Computed values

Calculations on GaCuSSe (Cc, monoclinic) (P = 8 GPa) with DFT (PBEsol) (remark: doubtful) yield a shortest bond length from Ga to its first coordination sphere of 2.247 Å.